Sn2Si2CGe3 (Amm2), -1.5% uniaxial strain along [001]
functional: hybrid DFT (HSE06)
strain energy Es: 1.513 meV/atom
tension-positive uniaxial stress: -1.502 GPa

Be2Cd2Se3Te (Pm)
functional: DFT (r2SCAN)
hole eff. mass (directional harmonic avg.): 0.357 m₀